With Boltzmann equation in r2SCAN+rVV10, we obtain for TlHg<sub>3</sub>Cd<sub>3</sub>GeAs<sub>3</sub>S<sub>12</sub> (space group R3) (temperature: 300) a mode-averaged phonon linewidth normalized by frequency at 300 K in r2SCAN with van der Waals corrections of 8.0 %. With Boltzmann equation in r2SCAN+rVV10, we obtain for Sr<sub>4</sub>Ga<sub>8</sub>Ge<sub>15</sub> (space group R3) a mode-averaged phonon linewidth normalized by frequency at 300 K in r2SCAN with van der Waals corrections of 11.3 %. Calculations on Cs<sub>2</sub>Cd<sub>5</sub>SnSe<sub>8</sub> (space group P-42m) with Boltzmann equation in r2SCAN+rVV10 yield a mode-averaged phonon linewidth normalized by frequency at 300 K in r2SCAN with van der Waals corrections of 8.2 %. Calculations on FeO(OH) (iron(III) oxide-hydroxide) (space group R3m) (temperature: 300) with Boltzmann equation in r2SCAN+rVV10 yield a mode-averaged phonon linewidth normalized by frequency at 300 K in r2SCAN with van der Waals corrections of 2.6 % and a Wigner coherence term as a fraction of the total lattice thermal conductivity at 300 K (r2SCAN, Boltzmann transport) of 1.34 %. Calculations on NiPtSe<sub>2</sub>Br<sub>2</sub> (space group P-3m1) (temperature: 300) with Boltzmann equation in r2SCAN+rVV10 yield a mode-averaged phonon linewidth normalized by frequency at 300 K in r2SCAN with van der Waals corrections of 0.8 % and a Wigner coherence term as a fraction of the total lattice thermal conductivity at 300 K (r2SCAN, Boltzmann transport) of 0.38 %. With Boltzmann equation in r2SCAN+rVV10, we obtain for ordered W<sub>0.25</sub>Mo<sub>0.75</sub>S<sub>2</sub> (space group R3m) (temperature: 300) (remark: relaxed again to a volume 9% larger than its try's) a mode-averaged phonon linewidth normalized by frequency at 300 K in r2SCAN with van der Waals corrections of 0.2 % and a Wigner coherence term as a fraction of the total lattice thermal conductivity at 300 K (r2SCAN, Boltzmann transport) of 0.31 %. With Boltzmann equation in r2SCAN+rVV10, we obtain for AgSbTe<sub>2</sub> (silver antimony ditelluride) (space group R3m) (temperature: 300) a mode-averaged phonon linewidth normalized by frequency at 300 K in r2SCAN with van der Waals corrections of 11.7 %. With Boltzmann equation in r2SCAN+rVV10, we obtain for LiAg<sub>3</sub>Si<sub>2</sub>O<sub>6</sub> (space group Pc) a mode-averaged phonon linewidth normalized by frequency at 300 K in r2SCAN with van der Waals corrections of 9.8 %. Calculations on Sr<sub>9</sub>Mg<sub>4</sub>AgBi<sub>9</sub> (space group Pmc2<sub>1</sub>) (temperature: 300) with Boltzmann equation in r2SCAN+rVV10 yield a mode-averaged phonon linewidth normalized by frequency at 300 K in r2SCAN with van der Waals corrections of 2.5 % and a relative coherence contribution to the lattice thermal conductivity at 300 K (dispersion-corrected r2SCAN) of 24 %. With Boltzmann equation in r2SCAN+rVV10, we obtain for BS (boron monosulfide) (space group P-3m1) (temperature: 300) a mode-averaged phonon linewidth normalized by frequency at 300 K in r2SCAN with van der Waals corrections of 0.2 % and a Wigner coherence term as a fraction of the total lattice thermal conductivity at 300 K (r2SCAN, Boltzmann transport) of 0.11 %.